DFT results

Within r2SCAN, Cl on S's site next to Re on Mo's site in 2H-MoS2 in P63/mmc (2H polytype, at the measured lattice, charge 0) (remark: such values missed their lab check, which had only other elements) is found to have an average initial-state S 2p core-level shift (CLS, binding-energy scale) from pristine bulk for 2 atoms in the shell 2.5 Å from the defect center, lower in value of the shell's 2 environments of 0.09 eV, an initial-state ΔEB(S 2p) w.r.t. perfect crystal (one atom at r = 2.5 Å from defect center, higher-valued of 2 site types at this r) of 0.19 eV, a mean initial-state Mo 3d binding energy shift of 2 atoms at 2.5 Å from the defect centre, relative to the pristine crystal of 0.14 eV, a mean initial-state Mo 3d binding energy shift of 2 atoms at 3.4 Å from the defect centre, relative to the pristine crystal of 0.01 eV, a mean initial-state S 2p binding energy shift of 2 atoms at 3.6 Å from the defect centre, relative to the pristine crystal of 0.08 eV and a mean initial-state S 2p binding energy shift of 2 atoms at 4.0 Å from the defect centre, relative to the pristine crystal of 0.05 eV.